Zn2SnO4 (P4122), Ba on Sn's site by HSE06 -> Ba–O nearest-neighbour bond length for charge -2 2.40 Å, Ba displacement from the ideal lattice site, charge state -2 0.39 Å
single Mn atom adsorbed on the Ir(111) surface at a biaxial tensile strain of 1.5% by PBEsol (remark: not checked against measurements) -> minimum activation energy for surface diffusion by hopping 0.238 eV
amorphous Ga-Zn mixed oxide with a molar Ga-to-Zn ratio of 1:1, Zn atom (with a share of the trapped electrons; neighbours O at 1.91 and 1.97 Å; nearest metal Ga at 2.41 Å; 2.61 Å from the defect) at interstitial H (charge -1; as a hydroxyl; nearest metals Zn at 2.4 Å, Ga at 2.5 Å, Ga at 2.6 Å, Zn at 2.6 Å and Ga at 2.9 Å) by HSE06 on r2SCAN geometries (remark: such values missed their lab check; a learned potential made the glass; metals trap two of the electrons) -> ⁶⁷Zn quadrupole coupling constant (C_Q) 45.3 MHz, η (EFG) 0.43
I-doped ZnSe (F-43m, 6.9×10²⁰ cm⁻³, 3.12% of Se sites substituted), periodically repeated neutral dopants, lattice constants fixed at the undoped r2SCAN values, no SOC by LAK on r2SCAN geometries (remark: not checked against measurements) -> impurity potential seen by electrons 1.38 eV from E_C at a crystal momentum transfer of 0.55 Å⁻¹ (rms matrix element × V_cell) 22 eV Å³
baddeleyite (zirconium dioxide), Ca_Zr–Ti_Zr complex, charge -1, spin 1/2, about C1 symmetry, nucleus: Ca with 7 O at 2.20 to 2.56 Å, part of the defect, 4.54 Å from the atom with the most spin by r2SCAN on HSE06 geometries (remark: this charge is never the stable one) -> calcium-43 NQCC -4.70 MHz, integrated spin magnetization in the atom's Voronoi volume 0.006 electrons
Mg_4 cluster on the clean ZrN(100) surface, without surface reaction by r2SCAN+rVV10 (remark: this method missed its lab check; the program warned about an electronic state) -> E_upright/heaped − E_flat 1.76 eV
MgO(111) bearing 13.1 bridging OH per nm², band of the O-H stretch of hydrogen-bonded OH bonded to three Mg (the lower in wavenumber of 2 such; one mode per cell) at the reacting site after the step O-H* + Hf(NMe2)4 → O-Hf(NMe2)3* + HNMe2, cell area 0.9 nm² by PBEsol (remark: such values missed their lab check in r2SCAN+rVV10; the product may have lower forms) -> ν̃_harm 3194 cm^-1
gaseous SnH2 by ωB97X-D3(BJ) -> electric dipole moment 0.59 D
Mo3Al (Pm-3n), B bound to the Al vacancy by PBEsol on rescaled r2SCAN geometries (remark: not checked against measurements) -> log10 of the vacancy concentration per host atom required to trap 50% of the B at 100 °C -62.4, log10 of the vacancy concentration per host atom required to trap 50% of the B at 400 °C -34.8, log10 of the vacancy concentration per host atom required to trap 50% of the B at 800 °C -22.1
Pt-for-Ti substitution at one site 4.2 Å below the TiN(100) surface by rev-vdW-DF2 -> Pt height above the topmost atoms of the clean surface -4.42 Å, shift of Pt from its lattice site 0.18 Å, shortest Pt–N distance 2.13 Å, shortest Pt–Ti distance 2.90 Å, Bader charge of the platinum atom 0.41 e, max. host atom displacement 0.31 Å
CuAu-I ordered InGaAs2 (P-4m2), C on As's site next to interstitial H, In and Ga in alternate (001) planes (the real alloy is mostly random), charge 0, Cs symmetry, local vibrational mode: the highest of 6, mainly a stretch of C-H by r²SCAN (remark: the structure may be metastable in r2SCAN) -> ν_anh(0→1) of the uncoupled mode 2691 cm^-1, anharmonic v = 0 → 2 transition wavenumber 5215 cm^-1, anharmonic fundamental wavenumber with deuterium substituted for hydrogen 2007 cm^-1, frequency ratio r = ω_H/ω_D including anharmonicity 1.341, relative anharmonic shift from the harmonic wavenumber -5.8 %
near-interfacial O vacancy in the Al2O3/InP(001) heterostructure (In-terminated substrate), 0.1 Å into the amorphous Al2O3 from interface 1, the upper cation-terminated (001) face of InP against Al2O3, at a site bonded to 1 Al + 2 In by HISS (remark: one site in one model; includes a wider rearrangement of the stack; a charge may be bound only by the small cell; the same calculation in HSE06 missed its lab check) -> effective U for charge state -1 0.46 eV
2H-MoSe2 (P63/mmc) with Te on 1% of the Se sites (3.2×10²⁰ cm⁻³), bulk layered crystal, periodic array of neutral dopants, at the undoped r2SCAN+rVV10 lattice by r2SCAN+rVV10 (remark: not checked against measurements) -> mean lattice strain Δa/a on cell relaxation 0.096 %, c-axis lattice strain upon cell relaxation 0.160 %, lattice strain ε_⊥c for an unconstrained cell 0.064 %, lattice strain Δa/a_0 normalised by the number of dopant atoms per unit volume 2.97 Å3, theoretical band gap change due to dopant-induced lattice strain alone 0.007 eV
ScAl (Pm-3m), Ir_Al by r²SCAN (remark: not checked against measurements) -> defect formation energy of dissolved Ir, chemical potentials fixed by bulk Ir and bulk Al -1.32 eV
the aqueous cleavage of the Si-Ge bond of Si(GeH3)3-GeH3 (a cluster model of SiGe) by acid hydrolysis with H3O⁺, 3 further explicit waters, etchant at 1 mol/L, direct path with no adduct by LC-ωPBE-D3(BJ)/SMD//B3LYP-D4 (remark: this method missed its lab check; the change with temperature is unreliable; probably too high, as the hydronium must stay beside the bond; ωB97M-V's barriers for Ge and SiGe are far above those from measured etch rates) -> log10 of the pseudo-first-order Eyring rate constant per bond in s⁻¹ at 80 °C and 1 mol/L etchant -19.0, log10 of the pseudo-first-order Eyring rate constant per bond in s⁻¹ at 160 °C and 1 mol/L etchant -15.0
thermal ALD of Ni on Ni(111) from Ni(EtCp)2, then CH3CH2I, then H2, doses: 10 Pa for 2 s then 100 Pa for 10 s then 100 Pa for 10 s, with 5 s purges by a mean-field microkinetic model on rev-vdW-DF2 (worse than guessing on published processes) (remark: this model missed its lab check; the model has no sink for the precursor's carbon, so any that stays limits growth; no growth of Ni; that may be false, as this functional puts deposition too far uphill) -> net growth per cycle (GPC) of Ni at 200 °C 0.00 atoms/nm², net growth per cycle (GPC) of Ni at 400 °C 0.00 atoms/nm²
wurtzite AlN (P63mc), Li on Al's site next to Zn on Al's site, charge 0, spin 3/2, about Cs symmetry, nucleus: Li with 4 N at 1.96 to 2.13 Å, part of the defect, 2.13 Å from the atom with the most spin by HSE06 -> a_iso(⁷Li) 1.10 MHz, ⁷Li dipolar hyperfine coupling T (A∥ = a_iso + 2T) -1.44 MHz, quadrupole coupling constant χ(⁷Li) 0.19 MHz, integrated spin magnetization in the atom's Voronoi volume 0.110 electrons, site-projected net spin of p character (PAW sphere) 0.015 electrons
S on O's site near the interface of amorphous HfO2 on monolayer MoS2, 1.4 Å into the amorphous HfO2 from interface 2, at a site bonded to 3 Hf by HSE06+D3(BJ) (remark: one site in one model) -> net spin moment of the cell at charge +2 0.00 μ_B, shortest bond distance from the S atom, to a neighbouring O, charge state +2 1.645 Å, IAO-based partial atomic charge on S at total charge +2 0.06 e
amorphous In-Ga mixed oxide with a molar In-to-Ga ratio of 2:1, O atom (bonded to 3 In at 2.03 to 2.09 Å), defect-free quenched configuration #5 by r2SCAN with semicore states (remark: such values missed their lab check; a learned potential made the glass) -> C_Q (e²qQ/h) of ¹⁷O 5.60 MHz
interstitially incorporated Ir in amorphous Y2Si2O7, net charge +3, Fermi energy at midgap, cell average over ground-state sites by r²SCAN (remark: not checked against measurements; a learned potential made the glass; the glass settled further in some cells) -> solution energy with respect to elemental bulk Ir 4.92 eV, solution energy referenced to the isolated Ir atom -2.18 eV
osmium–thallium neutral-atom pair in isolation, most stable electronic state found by scalar-relativistic r2SCAN -> highest occupied molecular orbital energy at a separation of 1.6 Å -4.72 eV, highest occupied molecular orbital energy at a separation of 1.8 Å -4.62 eV, highest occupied molecular orbital energy at a separation of 2 Å -4.00 eV, highest occupied molecular orbital energy at a separation of 2.2 Å -4.60 eV, highest occupied molecular orbital energy at a separation of 2.4 Å -4.68 eV
amorphous In-Zn mixed oxide with a molar In-to-Zn ratio of 1:2, O atom (neighbours Zn at 1.94 Å (which has 4 O), Zn at 1.97 Å (3 O), Zn at 2.07 Å (4 O), Zn at 2.17 Å (5 O); 2.73 Å from the defect) at an O vacancy (charge +2; the missing O was bonded to 1 In and 3 Zn; nearest metals Zn at 2.0 Å, Zn at 2.2 Å, In at 2.4 Å, Zn at 2.7 Å and Zn at 3.3 Å), broadening of 1 eV, energy axis shifted so the ZnO peak matches experiment by r2SCAN with half a core hole (remark: not checked against measurements; a learned potential made the glass; includes a lasting rearrangement of the glass) -> absolute height of the 1st of 3 peaks in the oxygen K-edge absorption spectrum 0.96 Mb, O K-edge absorption cross section at the 2nd of 3 peaks 0.73 Mb, photoabsorption cross-section σ at the 3rd of 3 O K-edge peaks 0.90 Mb
bare rutile GeO2(110), ordered monolayer of the alcohol C8H18O (R-OH → RO* + H*, R = octyl, H* on a surface anion) by rev-vdW-DF2 (remark: this kind of calculation missed its lab check; sensitive to the slab's thickness; at one density or more, protons moved, so the layer isn't quite the equation's product) -> coverage Γ of lowest E per molecule (tested at 2.8, 3.74 and 4.2) 2.80 molecules/nm²
Al(CH2CHCH2)(N(CH3)2) adsorbed on Al-terminated Ni2Al3(10-11) by rev-vdW-DF2 (remark: this method missed its lab check) -> ΔE_form (ref. Al(s), CH4(g), NH3(g), H2(g)) 2.29 eV